Computed values

PBEsol on HSE06 bands + spin-orbit coupling gives trigonal AlBNP in P3m1, No. 156 (+1.5% biaxial strain in the (0001) plane) an electron mobility averaged over all directions at room temperature of 802.2 cm² V⁻¹ s⁻¹, an electron mobility (strain-plane average, 300 K) of 740.3 cm² V⁻¹ s⁻¹, a μ<sub>n</sub> (300 K, normal to strain plane) of 925.9 cm² V⁻¹ s⁻¹, a hole mobility μ<sub>h</sub> at room temperature (averaged over directions) of 171.8 cm² V⁻¹ s⁻¹, an average μ<sub>h</sub> in the strain plane at room temperature of 233.8 cm² V⁻¹ s⁻¹ and a hole drift mobility perpendicular to the plane of strain (T = 300 K) of 47.80 cm² V⁻¹ s⁻¹.